Simulation summary

When LaNbSe4 [I41/a] is calculated with PET-MAD-S 1.6 (machine-learned potential), the mean atomic volume is 28.5 Å3/atom.

We ran DFT-PBEsol on In$_2$Al$_3$Sb$_5$ [R3m, No. 160] and found that its unit-cell edge length a is 4.459 Å, its cell length c is 54.63 Å, its density is 4.869 g/cm³ and its avg. NN distance r$_{NN}$ is 2.696 Å.

When ErGa$_2$ [P6/mmm, No. 191] (+0.5% biaxial strain parallel to (10-10)) is calculated with DFT-PBEsol, the magnetic moment per atom is 0.83 μ_B/atom.

When FeCo$_2$Ni [P4/mmm, No. 123] (-2% [100] uniaxial strain) is calculated with RPBE, the magnetic moment per atom is 1.58 μ_B/atom.

When BaCaVO4 [I4mm] (+3% biaxial strain in the (100) plane) is calculated with DFT-PBEsol, the cell length c is 13.08 Å, the density is 5.042 g/cm³, the avg. NN distance r$_{NN}$ is 2.095 Å, the minimum first-shell coordination distance d$_{min}$ of Ca is 2.450 Å, the maximum first-shell Ca–neighbour separation r$_{max}$ is 2.921 Å and the out-of-plane strain normal to (100) is -1.571 %.

When a 2D sheet of Hf$_2$ZrS$_4$Se$_2$ (+0.8% uniaxial strain along the shortest lattice vector) is calculated with DFT (r2SCAN), the in-plane strain perpendicular to the loading direction is -0.154 %.

When Ge$_2$GaSb$_3$Se$_8$ [C222, No. 21] is calculated with SCAN, the near-Fermi-level density of states (DOS, window half-width ≈ 0.4 eV) is 0.306 states/eV per atom.

We ran MACE-MPA-0 (machine-learned potential) on BaCaYTaO$_6$ [F-43m, No. 216] (remark: without LO-TO splitting) and found that its top zone-centre optical mode is 824 cm-1.

We ran DFT-PBE on MgLa2Ni9 [R3m] and found that its mean atomic volume is 14.5 Å3/atom.

When CaF2 [Fm-3m] (-3% biaxial strain in the (001) plane) is calculated with DFT-PBE (remark: doubtful: it includes the strain energy of another functional's geometry), the E$_{strained}$ − E$_{unstrained}$ is 28.79 meV atom⁻¹.

We ran mBJ on Zn$_4$GeSiO$_8$ [P3m1, No. 156] and found that its calculated minimum vertical band gap is 4.235 eV.

When BaPbTi$_2$O$_6$ [I4mm, No. 107] is calculated with DFT-PBEsol, the m$_h$* (harmonic average over directions) is 0.863 m0.

We ran DFT (LDA) on Ba$_3$Fe$_2$O$_6$ [I4/mmm, No. 139] and found that its spin polarization near E$_F$ is -44.62 % and its largest on-site spin moment is 3.238 μB.

We ran DFT-PBEsol on Cs$_2$Ge$_2$Br$_3$I$_3$ [Cm, No. 8] (-1.2% biaxial strain parallel to (001)) and found that its unit-cell edge length a is 8.035 Å, its unit cell dimension b is 7.986 Å, its cell length c is 11.45 Å, its density is 4.662 g/cm³, its avg. NN distance r$_{NN}$ is 2.921 Å and its minimum first-shell coordination distance d$_{min}$ of I is 2.799 Å.

When PbGe$_3$ [P-4m2, No. 115] is calculated with SevenNet-l3i5 (machine-learned potential), the lowest optical phonon frequency at Γ (imaginary shown as negative) is 51.07 cm-1.

When Mg$_{10}$TlAs [Amm2, No. 38] is calculated with SevenNet-l3i5 (machine-learned potential) (remark: doubtful: it relaxed to a cell whose proportions differ from the given one's by over 8%; without LO-TO splitting), the top zone-centre optical mode is 230 cm-1.